DFT results

Calculations on a Zn₂NBr(100) slab in Pna2₁, No. 33 (film thickness 9.3 Å) with PET-OMAD-S (machine-learned potential) yield a surface energy σ of 0.64 J/m^2.
Calculations on the (100) surface of ScSbTe in Pnma (15.0 Å film) with HSE06 (remark: doubtful: it includes the strain energy of another functional's geometry) yield a surface energy σ of 0.94 J/m^2.